{"formula": "B4 ZnO", "case": "As replacing O, q = -1, n_def = 1 × 10²⁰ cm⁻³, no scattering by free carriers", "xc": "r²SCAN + T-matrix and Boltzmann transport", "remark": "this method missed its lab check on dopants that give free carriers", "mode-averaged phonon scattering rate at 1.5 THz due solely to defect-induced mass disorder [ns⁻¹]": 0.85, "mode-averaged phonon scattering rate at 2 THz due solely to defect-induced mass disorder [ns⁻¹]": 3.4, "mode-averaged phonon scattering rate at 3 THz due solely to defect-induced mass disorder [ns⁻¹]": 15, "mode-averaged phonon scattering rate at 4 THz due solely to defect-induced mass disorder [ns⁻¹]": 8.8}